First-principles data

[HSE06] Hf1 O3 Sn1 [R3m], relaxed from R3m (remark: doubtful: it includes the strain energy of another functional's geometry): heat of formation = -2.5 eV/atom
[r2SCAN] H6 Hf1 K2 [P6̄2m], (0001) plane strained biaxially by +1%: (0001) out-of-plane strain = -0.178 %
[HSE12s] C2CdN2S2 [P21/c]: calculated band gap = 4.2 eV
[r2SCAN] In3BP2Sb2 [Cm]: heat of formation = 0.0 eV/atom
[HISS] 4H-Ag [P63/mmc], -1.2% uniaxial strain along [11-20] (remark: doubtful): total energy per atom referenced to zero strain = 0.369 meV per atom
[r2SCAN] Pt1 Zn1 Zr6 [Pm3̄] (remark: doubtful): electrical resistivity at 300 K = 112 μΩ cm
[HSE06] As1 Sc1 Se1 Zn1 [R3m]: average volume per atom = 26 Å3/atom
[HSE06] Cs4KClI4 [Immm]: average bond length from K to its 6 closest atoms = 3.650 Å
[HSE06] TlSe-type In₀.₅Ga₀.₅Te [I4/mcm], +2% (110) biaxial strain, out-of-plane dimension fixed: calculated minimum vertical band gap = 0.370 eV, total energy per atom referenced to zero strain = 4.285 meV per atom, average of the two in-plane principal stresses (tension taken as positive) = 1.133 GPa
[r2SCAN] K2 Pb1 Se2 [P3̄m1]: heat of formation = -1.0 eV/atom
[r2SCAN+D3(BJ)-ATM] MgAg2SnSe4 [P-42m]: heat of formation = -0.6 eV/atom
[rVV10] GeSbSe3 [R-3], +1% uniaxial strain along [1-100] (remark: without LO-TO splitting): highest optical phonon frequency at Γ = 294 cm^-1
[HSE06+D3(BJ)] Cu1 Ga1 S1 Te1 [P3̄m1]: heat of formation = -0.1 eV/atom
[evGW@r2SCAN] ordered In₀.₂Ga₀.₈As [I4̄m2], at the lattice parameters of InGa₄P₅: calculated band gap = 1.8 eV; vs measured: In0.2Ga0.8As (alloy, F-43m): band gap 1.13 eV (film, 300 K, direct, epitaxial single crystal on (100) GaAs, n = 1e17 to 1e18 cm-3, electroreflectance)
[r2SCAN] Co1 Ge1 La1 [P4/nmm]: net spin moment = 0.5 μB/atom
[rev-vdW-DF2] Al3 As1 N2 [P3m1]: average volume per atom = 14 Å3/atom